Calculated properties

## rhombohedral FrRbI2 (R-3m, rhombohedral)
r²SCAN+rVV10 results
hole mass (in the ab plane): 2.6 m_e
hole mass (along c): 2.8 m_e

## trigonal KCoRhF6 (P312, trigonal)
r²SCAN+U results
hole mass (in the ab plane): 29 m_e

## orthorhombic CsFeBP3O11 (Pnma, orthorhombic)
r²SCAN+U results
hole mass (along b): 2.7 m_e
hole mass (along a): 7.9 m_e
hole mass (along c): 9.7 m_e

## triclinic C30H32N2 (P-1, triclinic)
r²SCAN+rVV10 results
hole mass (at 14° from a): 4.4 m_e
hole mass (at 14° from b): 15 m_e

## trigonal Sr3MgSb2O9 (P-3m1, trigonal)
DFT-r2SCAN results
hole mass (in the ab plane): 1.8 m_e
hole mass (along c): 2.1 m_e

## orthorhombic FrAgThS3 (Cmcm, orthorhombic)
r²SCAN+rVV10 results
hole mass (along a): 1.1 m_e
hole mass (along c): 1.2 m_e
hole mass (along b): 2.1 m_e

## monoclinic Hf2ON2 (C2, monoclinic)
DFT-r2SCAN results
hole mass (at 11° from the normal to the ab plane): 1.8 m_e
hole mass (along b): 3.4 m_e
hole mass (at 11° from a): 3.6 m_e

## orthorhombic SrPrCuTe3 (Cmcm, orthorhombic)
r²SCAN+rVV10 results
hole mass (along c): 0.33 m_e
hole mass (along a): 0.79 m_e
hole mass (along b): 1.3 m_e

## CaI2 (P-3m1)
r²SCAN+rVV10 results
hole mass (in the ab plane): 2.0 m_e
hole mass (along c): 0.43 m_e

## monoclinic SrCdZnO3 (P2_1/m, monoclinic)
DFT-r2SCAN results
hole mass (at 2° from the normal to the bc plane): 0.58 m_e
hole mass (at 2° from c): 13 m_e
hole mass (along b): 16 m_e

## monoclinic KTbSiS4 (P2_1, monoclinic)
r²SCAN+rVV10 results
hole mass (along b): 0.56 m_e
hole mass (at 2° from [10−1]): 4.7 m_e
hole mass (at 15° from [101]): 11 m_e

## tetragonal Ti2NiRuSb2 (I-42d, tetragonal)
DFT-r2SCAN results
hole mass (in the ab plane): 1.0 m_e
hole mass (along c): 0.97 m_e